First-principles data

compound & symmetry & case & functional & remark & result \\
\hline
Sc$_5$Cu$_4$Al & P4/mmm & - & LDA & - & near-Fermi-level density of states (DOS, window half-width ≈ 0.2 eV) 0.730 states/eV per atom \\
ordered In$_{0.5}$Al$_{0.5}$Se & R$\bar{3}$m & - & TM & - & near-Fermi-level density of states (DOS, window half-width ≈ 0.2 eV) 0.107 states/eV per atom \\
PbVF$_6$ & R$\bar{3}$ & on the lattice of PbMoF6 & r2SCAN & - & near-Fermi-level density of states (DOS, window half-width ≈ 0.2 eV) 0.679 states/eV per atom; degree of spin polarisation around E$_F$ 100 %; maximum spin magnetic moment on a single atom 0.989 μ_B \\
Ta$_2$MoS$_4$Se$_2$ & P$\bar{6}$m2 & +1.5% biaxial strain in the (0001) plane & TM & - & near-Fermi-level density of states (DOS, window half-width ≈ 0.2 eV) 0.594 states/eV per atom \\
Rh$_4$CuAl$_3$ & R$\bar{3}$m & +1% uniaxial strain along [1-100] & optB88-vdW & - & near-Fermi-level density of states (DOS, window half-width ≈ 0.2 eV) 0.361 states/eV per atom \\
hexagonal ZrRuP & - & +0.5% biaxial strain in the (11-20) plane & LDA & doubtful: the average over energy may be far from the value at the Fermi level itself, and can even change the other way & near-Fermi-level density of states (DOS, window half-width ≈ 0.2 eV) 0.648 states/eV per atom \\
Ti$_2$FeCo & P4/mmm & - & vdW-DF2 & - & near-Fermi-level density of states (DOS, window half-width ≈ 0.2 eV) 0.765 states/eV per atom; Fermi velocity averaged over the Fermi surface 2.944 10⁵ m/s; degree of spin polarisation around E$_F$ 37.66 %; maximum spin magnetic moment on a single atom 0.665 μ_B \\
Pd$_5$Ag$_2$Te & I4mm & +2.4% uniaxial strain along [001], other dimensions held & HISS & - & near-Fermi-level density of states (DOS, window half-width ≈ 0.2 eV) 0.227 states/eV per atom; strain-induced change in total energy 4.949 meV atom⁻¹; σ (uniaxial, tension positive) 3.673 GPa \\
MoNi$_7$ & P$\bar{6}$m2 & -1% biaxial strain in the (0001) plane & LDA & - & near-Fermi-level density of states (DOS, window half-width ≈ 0.2 eV) 1.080 states/eV per atom; strain-induced change in total energy 3.472 meV atom⁻¹; direction-averaged in-plane stress σ$_{ip}$ (positive for tension) -5.310 GPa \\
Hf$_4$TiVN$_4$ & Cm & - & r2SCAN & - & near-Fermi-level density of states (DOS, window half-width ≈ 0.2 eV) 0.452 states/eV per atom \\
Ag$_4$IrCu$_3$ & C2/m & - & vdW-DF-cx & - & near-Fermi-level density of states (DOS, window half-width ≈ 0.2 eV) 0.403 states/eV per atom \\
MnP-type PdGe & - & at 7.5 GPa & vdW-DF & - & near-Fermi-level density of states (DOS, window half-width ≈ 0.2 eV) 0.234 states/eV per atom \\
Ti$_5$Te$_4$ & I4/m & at 0.5 GPa & r2SCAN & doubtful: the average over energy may be far from the value at the Fermi level itself, and can even change the other way & near-Fermi-level density of states (DOS, window half-width ≈ 0.2 eV) 0.717 states/eV per atom \\
Gd2Au2In & P4/mbm & - & r2SCAN & - & near-Fermi-level density of states (DOS, window half-width ≈ 0.2 eV) 0.525 states/eV per atom; shear modulus (VRH average) 36.65 GPa; polycrystalline Young's modulus (Hill) 96.23 GPa; C$_{11}$ 125.2 GPa; C$_{12}$ 68.20 GPa; C$_{13}$ 67.24 GPa \\
Hf$_3$Zr$_3$CoBi$_2$ & P$\bar{6}$2m & - & MGGAC & - & near-Fermi-level density of states (DOS, window half-width ≈ 0.2 eV) 0.641 states/eV per atom \\
Sr4CuAg3Zn2 & Cm & +2% biaxial strain in the (001) plane & SG4 & - & near-Fermi-level density of states (DOS, window half-width ≈ 0.2 eV) 0.519 states/eV per atom \\
Hf$_5$Au$_3$ & P4/mmm & +3% shear strain between [110] and [001] & r2SCAN & - & near-Fermi-level density of states (DOS, window half-width ≈ 0.2 eV) 0.629 states/eV per atom; strain-induced change in total energy 3.726 meV atom⁻¹; tangential stress 2.072 GPa \\
NbNi2Zn3 & P4/mmm & - & AM05 & - & near-Fermi-level density of states (DOS, window half-width ≈ 0.2 eV) 0.523 states/eV per atom \\
ordered Sb$_2$S$_{0.5}$Se$_{2.5}$ & C2/m & - & PBEsol & - & near-Fermi-level density of states (DOS, window half-width ≈ 0.2 eV) 0.162 states/eV per atom \\
Hf$_2$NbTe$_6$ & C2/m & - & BEEF-vdW & - & near-Fermi-level density of states (DOS, window half-width ≈ 0.2 eV) 0.535 states/eV per atom \\
HfWSe$_4$ & P2/m & +2.25% biaxial strain in the (001) plane & r²SCAN+rVV10 & - & near-Fermi-level density of states (DOS, window half-width ≈ 0.2 eV) 0.578 states/eV per atom; strain-induced change in total energy 10.29 meV atom⁻¹; direction-averaged in-plane stress σ$_{ip}$ (positive for tension) 3.113 GPa \\
TaV$_2$C$_2$ & R$\bar{3}$m & - & BEEF-vdW & - & near-Fermi-level density of states (DOS, window half-width ≈ 0.2 eV) 0.541 states/eV per atom \\
BaIrIn2 & Cmcm & -1% biaxial strain in the (001) plane & PBEsol & - & near-Fermi-level density of states (DOS, window half-width ≈ 0.2 eV) 0.454 states/eV per atom; strain-induced change in total energy 0.973 meV atom⁻¹; direction-averaged in-plane stress σ$_{ip}$ (positive for tension) -0.512 GPa \\
NbRu$_2$Zn & Fm$\bar{3}$m & - & vdW-DF2 & - & near-Fermi-level density of states (DOS, window half-width ≈ 0.2 eV) 0.924 states/eV per atom; Fermi velocity averaged over the Fermi surface 3.387 10⁵ m/s \\